## AlCrV2O6 (R3)
r²SCAN+U results
gravimetric heat capacity at constant volume (298 K): 0.644 J g⁻¹ K⁻¹

## Ag2CdSiSe2S2 (Fmm2)
r²SCAN results
gravimetric heat capacity at constant volume (298 K): 0.317 J g⁻¹ K⁻¹

## Sr3SF3 (R-3)
r²SCAN results
gravimetric heat capacity at constant volume (298 K): 0.462 J g⁻¹ K⁻¹

## Cs4Mn3Cl10 (I4/mmm)
r²SCAN+U+rVV10 results
gravimetric heat capacity at constant volume (298 K): 0.389 J g⁻¹ K⁻¹

## zircon-type SmAsO4
r²SCAN results
gravimetric heat capacity at constant volume (298 K): 0.383 J g⁻¹ K⁻¹

## CdCON2H4Cl2 (P-1)
r²SCAN+rVV10 results
gravimetric heat capacity at constant volume (298 K): 0.638 J g⁻¹ K⁻¹

## SrMgNi(PO4)2 (P-1)
r²SCAN+U results
gravimetric heat capacity at constant volume (298 K): 0.604 J g⁻¹ K⁻¹

## SrP2S6 (C2/c)
r²SCAN+rVV10 results
gravimetric heat capacity at constant volume (298 K): 0.559 J g⁻¹ K⁻¹